Computed values

| Compound | Symmetry | Case | Functional | Remark | Result |
|---|---|---|---|---|---|
| orthorhombic Cu2ZnTiS2Se2 | Aem2 | - | PET-OMat-S (machine-learned potential) | - | energy of formation -0.61 eV per atom |
| Ga2Al4N3P3 | Cm | - | PBEsol | - | calculated band gap 0.16 eV |
| trigonal CsHgGaF6 | P312 | - | SCAN0 | - | calculated band gap 6.23 eV |
| orthorhombic Ba3ZrTi2O9 | Pmm2 | +3% equibiaxial strain in (010), other strain components zero | r2SCAN | - | mean distance to the nearest neighbour 2.141 Å; shortest distance from O to its first shell of neighbours 1.799 Å; longest distance from O to its first shell of neighbours 2.186 Å |
| MgHg2Te3 | Cc | - | TM | - | energy of formation -0.31 eV per atom |
| orthorhombic Mo3Au5 | Cmmm | - | optB88-vdW | - | density of states within about 0.2 eV of the Fermi level 0.990 states/eV per atom |
| MoRh | Pmma | - | r²SCAN+SOC | - | density of states within about 0.4 eV of the Fermi level 0.654 states/eV per atom |
| monoclinic NiAgAl3 | Cm | in the NiAgIr3 lattice | r2SCAN | - | density of states within about 0.2 eV of the Fermi level 0.365 states/eV per atom |
| cubic TiMn4Al | F-43m | -3% biaxial strain parallel to (111) | PBEsol | - | density of states within about 0.2 eV of the Fermi level 1.187 states/eV per atom; energy relative to the unstrained cell 27.41 meV/atom; mean in-plane stress, positive in tension -12.50 GPa |
| trigonal Sc2In3YN6 | P3m1 | - | N12 | - | bulk modulus 186 GPa |
| rhombohedral CrTi2NbN4 | R3m | - | PBEsol | - | density of states within about 0.2 eV of the Fermi level 0.405 states/eV per atom; spin polarisation near the Fermi level -3.19 %; largest spin moment on one atom 2.082 μB |
| cubic NbS | Fm-3m | - | PET-MAD-S 1.6 (machine-learned potential) | - | energy of formation -0.61 eV per atom |
| triclinic C16H22Br6F2As2Sn | P-1 | - | r²SCAN+D3(BJ) | - | lowest optical phonon at the zone centre (negative if imaginary) 23.31 cm⁻¹; mean electronic relative permittivity 2.987; long-wavelength refractive index (mean over directions) 1.728 |
| monoclinic ZrMo2S8 | C2/m | - | LDA | - | density of states within about 0.4 eV of the Fermi level 0.257 states/eV per atom |
| monoclinic VMoB2 | Pm | - | PET-OMat-S (machine-learned potential) | - | volume 9.7 Å³ per atom |
| hexagonal MnAl6Sn2 | P-62m | - | r2SCAN | - | density of states within about 0.2 eV of the Fermi level 0.303 states/eV per atom; spin polarisation near the Fermi level -16.25 %; shear modulus (Hill average) 31.31 GPa; Young's modulus (Hill average) 81.91 GPa; elastic constant C11 122.4 GPa; elastic constant C12 65.73 GPa |
| tetragonal Ca4Au3Sb | I4/mmm | - | PBEsol | without LO-TO splitting | top optical phonon 233 cm⁻¹ |
| tetragonal Hg2ZnS2Se | I4mm | - | HSE06 | - | calculated band gap 0.00 eV |
| Cu5SnSi | P4/mmm | - | PET-OMat-S (machine-learned potential) | - | elastic constant C44 39.99 GPa; Poisson's ratio (Hill average) 0.359; longitudinal speed of sound in a polycrystal 4.541 km/s; transverse speed of sound in a polycrystal 2.128 km/s; elastic Debye temperature 293.9 K |
| La2Au2CuPt3 | Cm | -1.2% biaxial strain in the (001) plane | PET-OMat-S (machine-learned potential) | - | volume 20.6 Å³ per atom |
| Sn2GeSe6 | P-3m1 | - | sX-LDA | - | calculated smallest direct gap 0.725 eV |
| tetragonal Co4Fe3Ni | P-4m2 | - | HSE06 | - | net moment 2.07 μB per atom |
| tetragonal Nb3Au4 | I4/mmm | - | SG4 | - | volume 17.1 Å³ per atom |
| hexagonal TiNbAlC | P-6m2 | - | r2SCAN | - | density 5.248 g/cm³; mean distance to the nearest neighbour 2.328 Å; lattice constant a 3.079 Å; lattice constant c 27.72 Å |